According to r²SCAN, TaTeO5 in P1 (remark: signs depend on the cell's orientation) has a piezoelectric constant d31 of -0.1 pC/N, a piezoelectric constant d32 of 5.7 pC/N, a piezoelectric constant d33 of -1.7 pC/N, a piezoelectric constant d34 of -3.1 pC/N, a piezoelectric constant d35 of -0.4 pC/N and a piezoelectric constant d36 of -9.4 pC/N.